Computed values

When La/Mo co-doped tetragonal ZrO₂ (P42/nmc) with 6.25% La and 3.12% Mo on the cation sites (0 GPa, Zr₂₉La₂MoO₆₄ quasirandom supercell, single configuration) is calculated with LDA (remark: not checked against measurements), the calculated band gap (counting any defect levels) is 2.42 eV.
When the etch step (*O)2SiF2 + H(g) → (*O)SiHF2 + *O• (H• breaking the Si-O back bond, from the Si side) on a-SiO₂ with F at an areal density of 4.1 × 10¹⁴ cm⁻² (starting coordination of one Si at the site: 2 F at 1.56, 1.58 Å + 2 O at 1.60, 1.61 Å, scissile bond 1.60 Å, A_cell = 1.45 nm²) is calculated with r²SCAN+rVV10 (remark: not checked against measurements; one patch of a glass that a learned potential made; one site of one small amorphous model; the surface is metastable, as it has a lower form), the initial-state adsorption energy E_ad (negative for binding) is -0.05 eV and the product energy relative to the separated reactants is 1.84 eV.
We ran r²SCAN+rVV10 on rev-vdW-DF2 geometries on an ordered monolayer of the thiol C11H24OS (R-SH → RS* + ½ H2, R = 11-hydroxyundecyl) on bare Cu(111) surface (coverage 4.55 molecules nm⁻², 1 per surface cell) (remark: not checked against measurements) and found that its Φ_bare is 4.96 eV.
We ran harmonic transition-state theory on r²SCAN+rVV10//rev-vdW-DF2 on the reaction CuCl* → Cu* + Cl* on Al-terminated θ-CuAl2(001) precovered with 15.7 Al per nm² (1.46 nm² cell) (remark: the same calculation in rev-vdW-DF2 missed its lab check on clean surfaces' barriers; the surface itself rearranges; an adsorbed state may be short-lived; it may split as it lands) and found that its log10 of the forward rate constant in s⁻¹ at 200 °C is 12.3, its log10 of the forward rate constant in s⁻¹ at 300 °C is 12.3 and its log10 of the forward rate constant in s⁻¹ at 400 °C is 12.3.
When gaseous HfCl3 (name: hafnium trichloride) is calculated with ωB97M-V//ωB97X-D3(BJ) (remark: not checked against measurements), the vertical IE is 8.03 eV, the adiabatic ionisation potential (AIP) is 7.78 eV, the electron affinity (vertical) is 1.30 eV, the adiabatic electron affinity (EA_a) is 1.34 eV and the anion VDE is 1.44 eV.
When off-center F on the Al site in zirconium trialuminide in I4/mmm (4e sublattice of Al, Strukturbericht D0_23) is calculated with LAK + defect scattering theory (remark: not checked against measurements), the isotropic average of the dilute-limit defect resistivity per at.% is 32.2 μΩ cm per at.%.
When the Ruddlesden–Popper (RP) compound Ba₃Ti₂O₇ ((001) film at +2% biaxial strain, space group Fmm2, the ideal Ruddlesden-Popper cell's axes a ≤ b, single domain at 0 K and fixed strain) is calculated with LDA (remark: the same calculation in r2SCAN+rVV10 missed its lab check; the cell is polar, so this may be a frozen ferroelectric's response), the cross-plane relative permittivity ε_r from the D–E chord between ±1 MV/cm is 23.2, the P_ind normal to the film (E = 1 MV/cm) is 1.97 μC cm⁻² and the volumetric energy storage density (ESD) at 1 MV/cm applied across the film thickness is 0.99 J/cm³.
We ran LAK + Boltzmann transport on fcc Ir(111) with one surface Ir vacancy per cell (in-plane cell area 102 Å²) (remark: the same calculation in r2SCAN missed its lab check) and found that its diffuse scattering fraction 1 - p (0 for specular scattering) is 0.686, its resistivity increase due to surface scattering times film thickness, per surface, for thick films is 4.06 μΩ cm nm, its σ_diff per defect is 21.3 Å² and its resistivity-thickness product increment from surface defects, per unit areal density (1 nm⁻²), referenced to the clean surface is 1.26 μΩ cm nm.
We ran HSE06 on O-site Si in bixbyite indium(III) oxide in Ia3̄ (remark: may be too deep; a charge may not be stable; the host's gap may be too narrow; a less sure level) and found that its (+5/+4) defect level above the top of the valence band is 1.82 eV and its (+5/+4) defect level below the bottom of the conduction band is 0.79 eV.
We ran transition-state theory on rev-vdW-DF2//r²SCAN+rVV10 on the reaction MoCp2H2 → MoH(C5H5)2* + H* (MoCp2H2 = bis(cyclopentadienyl)dihydridomolybdenum) at a full inhibitor layer of butanethiol (bound by BuSH → C4H9S* + ½ H2; 5.9 per nm²), less one molecule per cell, on bare Mo(110) (1.54 nm² cell, gas at 10 Pa) (remark: not checked against measurements; from a constrained structure, not a true saddle; the inhibitors move aside, over an unknown barrier; the top may be a constrained point on the way into the layer; with estimated vibrations) and found that its base-10 logarithm of the unimolecular rate constant from the adsorbed state in s⁻¹ at 250 °C is -2.0.
When Ge on Al's site next to N on O's site in alpha-Al2O3 in R-3c (charge 0, C1 symmetry, local vibrational mode: the only one) is calculated with r²SCAN (remark: its lab check passed, but had no case like this), the Δω_harm (¹⁴N → ¹⁵N at the defect N) is -25.2 cm⁻¹.
We ran r²SCAN with semicore states on an O atom (bonded to 2 Ga and 1 Zn at 1.82 to 1.95 Å) in gallium zinc oxide (amorphous, 2 Ga per 1 Zn) (non-defective cell, melt-quench realization 1) (remark: such values missed their lab check; a learned potential made the glass) and found that its ¹⁷O NMR quadrupolar coupling parameter C_Q is 4.27 MHz.
When the reaction MoOCl4 → MoCl4* + O* on bare Co(0001) (0.84 nm² cell) is calculated with RPBE//r²SCAN+rVV10 (remark: not checked against measurements; other bonds change too; the path was followed in a higher electronic state), the ΔE_rxn (separated reactants → adsorbed products, surface annealed) is -1.02 eV.
We ran DD-RSH-CAM on Al-site As in aluminum nitride (remark: a further charge may be stable) and found that its most positive stable charge is 2 e.
We ran LDA on r²SCAN+rVV10 geometries on a free-standing Hf₀.₅Zr₀.₅O₂ slab (parent phase: polar orthorhombic Pca21, orientation: (110), cation layers: 8) (P along c, Hf and Zr ordered on alternate planes, F substituted for 3 O per 37 Å² on each face, 2 F per O removed) (remark: not checked against measurements; it may have no barrier to the lower form; only metastable) and found that its surface formation energy (mean of both faces, relative to the crystal and free HF and H2O at 0 K) is -1.02 J/m², its total energy referenced to the monoclinic (P21/c) bulk crystal and isolated HF and H₂O at T = 0 K is -250.3 meV per cation, its reaction energy relative to the bare film per O replaced by 2 F, consuming HF and releasing H₂O (negative if favorable) is -2.151 eV and its magnitude of the vacuum-level offset between the two faces is 0.00 eV.
When a substitutional Mg atom in carbon in Fd3̄m (in the q = -2 charge state) is calculated with r²SCAN + T-matrix (remark: not checked against measurements), the phonon-scattering resonance frequency f_res is 9.5 THz.